rev-vdW-DF2 gives CHCC(O)CHCCC* on Ir(211) a shortest C-Ir distance (adsorbate C, surface Ir) of 2.01 Å, a maximum C–C bond distance in the adsorbate of 1.52 Å and an adsorbate C–O bond length of 1.22 Å.